Computed values

* ordered Mo$_{0.5}$W$_{0.5}$Co$_2$Ni (Cmmm, orthorhombic), (010) biaxial strain, ε = -1.2%: r2SCAN+rVV10 density of states within about 0.2 eV of the Fermi energy 1.053 states/eV per atom, strain energy per atom 3.944 meV/atom, mean biaxial stress (tension positive) -4.961 GPa
* Al$_3$Pt$_2$ (P6$_3$/mmc, hexagonal), under 6 GPa pressure: LDA density of states within about 0.2 eV of the Fermi energy 0.392 states/eV per atom
* SnAuNi$_4$ (C2/m, monoclinic): r2SCAN (remark: doubtful: the average over energy may be far from the value at the Fermi level itself, and can even change the other way) density of states within about 0.2 eV of the Fermi energy 0.881 states/eV per atom
* full-Heusler Co$_2$MnSi: PBEsol+SOC density of states within about 0.2 eV of the Fermi energy 0.299 states/eV per atom, maximum local spin moment 2.934 μB, largest magnitude of the atomic orbital moment μ$_L$ 0.027 μB [experiment: ordered moment = 3.57 μB (Heusler, for Mn)]